Formula	Symmetry	Method	Density of states within about 0.2 eV of the Fermi level [states/eV per atom]	Spin polarisation near the Fermi level [%]	Largest spin moment on one atom [μB]
tetragonal Co4AgSn5	P4/mmm	DFT-LDA	0.826	-41.63	0.487